Simulation summary

Compound, Space group, Functional, Remark, ΔE_mix vs. Cm Ga4AlBN4Sb2 and Cm Ga4AlBN4Bi2 [meV/atom]
AlBBiGa4N4Sb, Cm, HISS, doubtful: it includes the strain energy of another functional's geometry, 43.62